First-principles data

* α-cristobalite SiO2(101) with 4.9 single silanols per nm², reaction O-H* + Pd(acac)2 → O-Pd(acac)* + Hacac (first ligand exchange), 1.63 nm² cell: HSE06-D3(BJ)//r2SCAN+rVV10 (remark: r2SCAN+rVV10 missed its lab check on barriers; the path ends above the lowest product, and the step's own rise may be far lower) effective barrier with desorption included (largest climb from any state to a later one along the reaction path) 2.59 eV